First-principles data

wolframite-type scandium niobate (P2/c, no. 13), point defect Ru<sub>Sc</sub>, substituted fraction x = 1/4 | r²SCAN+D3(BJ) | theoretical gap between filled and empty levels: 0.638 eV
Ti<sub>3</sub>Zr<sub>2</sub>Ge<sub>4</sub>(010) (P2<sub>1</sub>/c, no. 14), 3.4 Å slab | r²SCAN+D3(BJ)-ATM | theoretical band gap: 0.0 eV
α-ruthenium(III) iodide (R-3, no. 148) | rVV10 | formation energy: -0.5 eV per atom [lab value: RuI3 (phase not stated): formation enthalpy -65.7 kJ/mol, or -0.17 eV/atom (298 K)]
RhCoF<sub>6</sub>(11-20) (R-3, no. 148), 9.9 Å slab | r²SCAN+rVV10 | electron affinity: 7.6 eV
Co4PtNi (Pmm2) | MACE-MPA-0 (machine-learned potential) | shear modulus (Hill average): 99.37 GPa | Young's modulus (Hill average): 256.9 GPa | Poisson's ratio (Hill average): 0.293 | longitudinal speed of sound in a polycrystal: 5.456 km/s | transverse speed of sound in a polycrystal: 2.952 km/s | elastic Debye temperature: 429.9 K
Y2NiAs2 (P63/mmc), Sc substituting for Y, 1 in 12 | MS1 (remark: doubtful: it includes the strain energy of another functional's geometry) | substitution energy: 0.5 eV
Fe<sub>5</sub>Ge<sub>3</sub> (Im-3m, no. 229) | rVV10 | net magnetic moment: 0.5 μB per atom [lab value: Fe5Ge3 (B8_2, P63/mmc): saturation moment per atom 1 μB (0 K)]
Cu<sub>2</sub>CeLa<sub>3</sub>O<sub>8</sub> (Amm2, no. 38) | MS-B86bl | net magnetic moment: 0.0 μB per atom
barium disilicide (BaSi<sub>2</sub>) (P6/mmm, no. 191), point defect Au<sub>Si</sub>, substituted fraction x = 1/24 | DFT-r2SCAN (remark: doubtful: the cells may differ in a second way, such as a distortion that only some of them made, so their differences needn't come from the stated change) | density of states within about 0.4 eV of the Fermi level: 0.444 states/eV per atom
In<sub>2</sub>V<sub>3</sub>TiC<sub>2</sub> (P3m1, no. 156), point defect Ta<sub>Ti</sub>, substituted fraction x = 1/4 | DFT-r2SCAN (remark: doubtful: it includes the strain energy of another functional's geometry) | substitution energy: 0.6 eV
Hf10ZrTiSn4Ge2 (Imm2) | SevenNet-0 (machine-learned potential) | formation energy: -0.5 eV per atom
lead dioxide (PbO<sub>2</sub>) (Pnnm, no. 58), (100) surface plane, 12.5 Å slab | DFT-HSE06 (remark: doubtful: it includes the strain energy of another functional's geometry) | surface energy: 0.8 J/m²